DFT results

According to HSE06, a C_{Al}-Zn_{Al} pair in corundum (Al₂O₃) (charge +3, spin 3/2, about C3 symmetry, nucleus: Al with 6 O at 1.81 to 2.03 Å, 1.93 Å from the atom with the most spin, mean of 3 alike) (remark: a state with opposed spins is lower; the ground state is unsure; the isotropic part lacks core polarization) has an isotropic ²⁷Al hyperfine coupling a of -7.69 MHz and an axial ²⁷Al hyperfine coupling b (A∥ = a + 2b) of 0.41 MHz.
At the HSE06 level, a Ga_{Al}-Hᵢ pair in w-AlN (charge 0, spin 1/2, about Cs symmetry, nucleus: Al with 4 N at 1.90 to 1.92 Å and 1 H at 1.97 Å, 1.97 Å from the atom with the most spin, mean of 2 alike) (remark: this charge is never the stable one; the isotropic part lacks core polarization) shows an isotropic ²⁷Al hyperfine coupling a of -13.2 MHz and an axial ²⁷Al hyperfine coupling b (A∥ = a + 2b) of 1.35 MHz.